r²SCAN run on BAlN2 (Pca21, #29), +3% biaxial strain parallel to (001), zero out-of-plane strain finished: hole effective mass (harmonic mean over directions) = 0.663 mₑ, strain energy = 30.04 meV/atom, average in-plane stress (tensile positive) = 19.59 GPa
r²SCAN run on Ta5W3 (P4/mmm), -1.6% uniaxial strain along [001] finished: volume = 17.1 Å^3/atom